{"compound": "low quartz (silicon dioxide)", "system": "nitrogen–sodium complex (N_O–Na_i), ground-state structure at each charge state q", "method": "HSE06", "remark": "not checked against measurements", "trace of the relaxation volume tensor for q = +1, EF at the VBM [Å³]": 17.1, "relaxation volume for q = +1, EF at the CBM [Å³]": 34.0}
{"compound": "hydroxylated monoclinic HfO2(-111), with 2.3 terminal OH, 2.3 bridging OH and 2.3 H2O per nm²", "system": "one impact of a neutral 50 eV Ar atom, incident along the normal, on a line that passes 1.16 Å from H 0.2 Å above the top and 1.18 Å from O 0.3 Å below the top, slab at 0 K, depths below the host's highest atom, negative above it", "method": "r²SCAN molecular dynamics", "remark": "one trajectory, not a mean", "instantaneous penetration depth of the projectile at 0.8 fs [Å]": -2.95, "instantaneous penetration depth of the projectile at 5 fs [Å]": -2.30, "instantaneous penetration depth of the projectile at 9.2 fs [Å]": -1.66, "instantaneous penetration depth of the projectile at 13.4 fs [Å]": -1.02, "instantaneous penetration depth of the projectile at 17.8 fs [Å]": -0.42, "instantaneous penetration depth of the projectile at 22.7 fs [Å]": 0.20}
{"compound": "hafnon (hafnium orthosilicate)", "system": "boron–yttrium complex (B_Si–Y_Hf), charge 0, Cs symmetry, local vibrational mode: the 2nd highest of 3", "method": "r2SCAN", "remark": "its lab check passed, but had no case like this; may lie within the host's longitudinal optical band", "harm. freq. [cm^-1]": 1154, "harmonic vibrational frequency with the defect's ¹¹B replaced by ¹⁰B [cm^-1]": 1181}
{"compound": "amorphous In-Zn-O with In:Zn = 5:1", "system": "In atom (with a share of the trapped electrons; neighbours O at 2.12, 2.13, 2.23 and 2.34 Å; nearest metal In at 2.90 Å; 1.53 Å from the defect) at an O vacancy (charge 0; the missing O was bonded to 3 In; nearest metals In at 1.5 Å, In at 1.9 Å, In at 2.7 Å, In at 2.8 Å and Zn at 2.9 Å)", "method": "r2SCAN", "remark": "not checked against measurements; a learned potential made the glass; with the core hole its sign may differ", "initial-state In 1s core-level binding energy shift relative to the In average in the defect-free film [eV]": 0.77, "initial-state In 1s core-level binding energy shift relative to the same atom in the defect-free structure [eV]": 0.49}
{"compound": "amorphous In-Zn-O with In:Zn = 2:1", "system": "O atom (bonded to 3 In and 1 Zn; 3.07 Å from the defect) at an O vacancy (charge +2; the missing O was bonded to 3 In; nearest metals In at 2.1 Å, In at 2.5 Å, In at 2.8 Å, Zn at 3.0 Å and Zn at 3.3 Å)", "method": "LAK on r²SCAN geometries", "remark": "such values missed their lab check; a learned potential made the glass; includes a lasting rearrangement of the glass", "¹⁷O NMR quadrupolar coupling parameter C_Q [MHz]": 4.62}
{"compound": "HfZrO4", "space_group": "Pc", "system": "La on Hf's site next to interstitial H, polar orthorhombic phase, Hf and Zr in alternate (001) planes, charge -2", "method": "r2SCAN", "remark": "such values missed their lab check", "initial-state O 1s core-level shift (CLS, binding-energy scale) from pristine bulk for one atom in the shell 3.1 Å from the defect center, higher in value of the shell's 2 site classes [eV]": -0.15, "initial-state O 1s core-level binding energy shift relative to the pristine crystal, averaged over 2 atoms at 3.3 Å from the defect center (lower value of 2 inequivalent site types at that distance) [eV]": -0.46, "initial-state O 1s core-level shift (CLS, binding-energy scale) from pristine bulk for one atom in the shell 3.3 Å from the defect center, higher in value of the shell's 2 site classes [eV]": -0.34, "initial-state ΔBE(O 1s) vs. defect-free crystal (single atom at r = 3.4 Å from defect center) [eV]": -0.13, "initial-state ΔBE(O 1s) vs. defect-free crystal (single atom at r = 3.5 Å from defect center) [eV]": -0.54, "initial-state ΔBE(O 1s) vs. defect-free crystal (single atom at r = 4.3 Å from defect center) [eV]": -0.50}
{"compound": "*H2O → *OH + *H on C2H5*-precovered Ru(10-15), 5.9 C2H5* nm⁻²", "system": "1.35 nm² surface supercell", "method": "harmonic transition-state theory on rev-vdW-DF2", "remark": "this method missed its lab check on clean surfaces' barriers; the layer rearranges into a lower form than its reference; the layer has a lower arrangement that the search missed; the search may have missed a lower arrangement of the layer", "log10 of the reverse rate constant in s⁻¹ at 300 °C, per site at unit coverages": 3.4}
{"compound": "MgZn3Se4", "space_group": "P-43m, no. 215", "system": "substitutional titanium impurity at the zinc site, chemically ordered alloy", "method": "DD-RSH-CAM", "r_min(Ti–Se), charge state q = +2 [Å]": 2.39, "off-center displacement of Ti (charge state +2) [Å]": 0.01, "r_min(Ti–Se), charge state q = +1 [Å]": 2.47, "off-center displacement of Ti (charge state +1) [Å]": 0.01, "r_min(Ti–Se), charge state q = 0 [Å]": 2.58, "off-center displacement of Ti (charge state 0) [Å]": 0.00}
{"compound": "anatase (titania)", "system": "substitutional tin impurity at the titanium site, total magnetic moment 1 μB for q = +1 and 0 μB for q = 0", "method": "r2SCAN", "remark": "one charge would lose its carrier to a band; the host also self-traps holes; from an extrapolated curve; such barriers missed their lab check, and real ones can be far lower", "height of the crossing point above the initial-state minimum in the configuration coordinate diagram, hole capture at q = 0 [eV]": 0.21, "activation barrier for capture of a hole at charge 0, Marcus model [eV]": 0.23}
{"compound": "β-gallia", "space_group": "C2/m, no. 12", "system": "oxygen divacancy (V_O–V_O), charge +1, spin 1/2, on the O site with 3 Ga at a mean 1.91 Å and the O site with 3 Ga at a mean 1.87 Å, about C1 symmetry, nucleus: Ga with 3 O at 1.87 to 1.91 Å and 1 Ga at 2.56 Å, 2.56 Å from the atom with the most spin", "method": "HSE06", "remark": "this charge is never the stable one", "CQ(⁶⁹Ga) [MHz]": 28.5, "electric field gradient asymmetry parameter": 0.29, "spin density integrated over the atom's Voronoi cell [electrons]": 0.135, "s-orbital spin population in the atom's PAW sphere [electrons]": 0.045, "Np↑ − Np↓ in the atom's PAW sphere [electrons]": 0.041, "d-orbital spin population in the atom's PAW sphere [electrons]": 0.001}
{"compound": "wurtzite gallium(III) nitride", "system": "indium–manganese complex (In_Ga–Mn_Ga), charge 0, spin 2, about Cs symmetry, nucleus: Ga with 4 N at 1.94 to 1.96 Å, 3.13 Å from the atom with the most spin, mean of 2 alike", "method": "r²SCAN on HSE06 geometries", "remark": "the isotropic part lacks core polarization; in a test radical the isotropic part was over 25% off the all-electron value", "isotropic hf interaction constant a of ⁶⁹Ga [MHz]": 12.4, "dipolar hyperfine coupling T(⁶⁹Ga) (A∥ = A_iso + 2T) [MHz]": 0.72}
{"compound": "hydroxylated hexagonal La2O3(0001), with 10.0 OH per nm²", "system": "surface O atom (bonded to 2 La, and to Ti of the adsorbate; 0.1 Å below the adsorbate-free surface's top heavy atom) beside the adsorbed product of the step O-H* + Ti(NMe2)4 → O-Ti(NMe2)3* + HNMe2, coverage 0.83 per nm²", "method": "r²SCAN+rVV10", "remark": "one of several forms of this termination; the surface is metastable, as it has a lower form; the product may have lower forms", "shortest O-La bond distance [Å]": 2.52, "O-La bond length (max) [Å]": 2.54, "oxygen–titanium bond distance to the adsorbate [Å]": 1.79}